Calculated properties

With rev-vdW-DF2, we obtain for Ga4NbZr (space group P6/mmm, #191) a density of states within about 0.2 eV of the Fermi energy of 0.914 states/eV per atom.

Calculations on In3B2AsSb4 (space group Imm2, #44) with GGA-PBEsol yield a density of states within about 0.2 eV of the Fermi energy of 0.159 states/eV per atom.

With rMS-RPBEl, we obtain for Os2NpSi2 (space group I4/mmm, #139) a density of states within about 0.2 eV of the Fermi energy of 1.821 states/eV per atom, a spin polarisation in the vicinity of the Fermi level of 70.85 % and a largest local spin magnetic moment μ_spin of 3.296 μ_B.

With BEEF-vdW, we obtain for CdPtIr5La2 (space group Cm, #8) (under 20 GPa) a density of states within about 0.2 eV of the Fermi energy of 0.894 states/eV per atom.

With HSE, we obtain for FeLuSi (space group I4/mmm, #139) (remark: doubtful: it relaxed to a cell whose proportions differ from the given one's by over 8%) a density of states within about 0.2 eV of the Fermi energy of 0.409 states/eV per atom, a spin polarisation in the vicinity of the Fermi level of -5.10 %, a largest local spin magnetic moment μ_spin of 3.181 μ_B and an energy difference ΔE with respect to the Pnma phase of -379.5 meV atom⁻¹.

With AM05, we obtain for La2Ni3MnGa4 (space group P-4m2) a density of states within about 0.2 eV of the Fermi energy of 0.828 states/eV per atom, a spin polarisation in the vicinity of the Fermi level of 6.37 % and a largest local spin magnetic moment μ_spin of 3.029 μ_B.

Calculations on SnPd2SbBi2 (space group Cm) with GGA-PBEsol (remark: doubtful) yield a density of states within about 0.2 eV of the Fermi energy of 0.473 states/eV per atom.

Calculations on Ta7Ti (space group P4/mmm, #123) with GAM yield a density of states within about 0.2 eV of the Fermi energy of 1.502 states/eV per atom.

Calculations on CoRu3Hf4 (space group Pmmm, #47) (under biaxial strain of +1% in the (001) plane) with LDA yield a density of states within about 0.2 eV of the Fermi energy of 0.598 states/eV per atom and a largest local spin magnetic moment μ_spin of 0.000 μ_B.

With HSE, we obtain for Nb3Si2 (space group P4/mbm) (-3% biaxial strain in the (110) plane) a density of states within about 0.2 eV of the Fermi energy of 0.468 states/eV per atom.

Calculations on IrWO4 (space group Cmmm, #65) (under biaxial strain of -0.5% in the (100) plane) with r²SCAN yield a density of states within about 0.2 eV of the Fermi energy of 0.230 states/eV per atom, a strain energy per atom of 1.241 meV atom⁻¹ and an avg. in-plane stress (+ = tension) of -3.178 GPa.

Calculations on TiWSr2O6 (space group C2/m, #12) (uniaxial [100] strain of -0.8%) with r2SCAN-L yield a density of states within about 0.2 eV of the Fermi energy of 0.288 states/eV per atom.